DFT results

We ran r2SCAN+U+rVV10 on Ca₃CoHfO₆ (C2/c) and found that its ρ is 5.37 g/cm^3 and its decomposition energy (negative if stable) is 116 meV per atom.